Calculations on MoO2I2* dissociation to MoO2I* + I* on CO/Mo(110) with 10.7 CO species/nm² (1.12 nm² cell) with rev-vdW-DF2 (remark: the barrier may be too high, as the path starts above the reactants' lowest state; the saddle has no imaginary mode on a rigid slab; the layer rearranges into a higher form than its reference, and a lower one may exist) yield a d(Mo–I) at the transition state for the bond being cleaved of 3.56 angstrom, a Q_ads^TS (Bader, net) of -0.78 e and a zero-point vibrational energy correction to the forward reaction barrier of 0.00 eV.